Formula	Method	Length of the newly formed In–S bond in the first product [Å]	Mayer bond order of the new In-S bond in the first product	Hirshfeld charge of In in the first product [e]	new H–F bond length in the second product [Å]	Mayer bond order of the new H-F bond in the second product
the gas-phase protolysis InF3 + CH3SH → In(CH3S)F2 + HF	ωB97X-D3(BJ)	2.32	1.18	0.77	0.93	0.97